Computed values

Q: What does optB88-vdW//rev-vdW-DF2 give for SiH3OH adsorbed on the Mo(321) surface (remark: the same calculation in rev-vdW-DF2 missed its lab check on binding energies; some starts fell apart, so it may be short-lived)?
A: The adsorption free energy in the harmonic approximation at 200 °C and 10 Pa is -0.93 eV, the adsorption free energy in the harmonic approximation at 300 °C and 10 Pa is -0.66 eV and the adsorption free energy in the harmonic approximation at 400 °C and 10 Pa is -0.38 eV.

Q: What does optB88-vdW//rev-vdW-DF2 give for adsorbed CH3F on Si-terminated CoSi2(111) (remark: the same calculation in rev-vdW-DF2 missed its lab check on binding energies)?
A: The adsorption free energy in the harmonic approximation at 200 °C and 10 Pa is 0.73 eV, the adsorption free energy in the harmonic approximation at 300 °C and 10 Pa is 0.91 eV and the adsorption free energy in the harmonic approximation at 400 °C and 10 Pa is 1.09 eV.

Task: estimate the optB88-vdW//rev-vdW-DF2 result for SiCl3N(CH3)2 adsorbed on tetragonal MoSi2(110) with mixed Mo/Si termination (remark: the same calculation in rev-vdW-DF2 missed its lab check on binding energies).
Answer: adsorption free energy in the harmonic approximation at 200 °C and 10 Pa -0.32 eV, adsorption free energy in the harmonic approximation at 300 °C and 10 Pa -0.03 eV and adsorption free energy in the harmonic approximation at 400 °C and 10 Pa 0.25 eV

Q: What does optB88-vdW//rev-vdW-DF2 give for MeCpH adsorbed on Rh(211) (MeCpH: 1-methylcyclopentadiene) (remark: the same calculation in rev-vdW-DF2 missed its lab check on binding energies)?
A: The adsorption free energy in the harmonic approximation at 200 °C and 10 Pa is -1.42 eV, the adsorption free energy in the harmonic approximation at 300 °C and 10 Pa is -1.14 eV and the adsorption free energy in the harmonic approximation at 400 °C and 10 Pa is -0.85 eV.